Simulation summary

linear response in r2SCAN gives Sc2Ni2Cu (Immm) an electron-phonon coupling λ in r2SCAN, with any correction for spin-orbit coupling of 0.30.
linear response in r2SCAN gives LaZn5 (P6/mmm) an electron-phonon coupling λ in r2SCAN, with any correction for spin-orbit coupling of 0.56.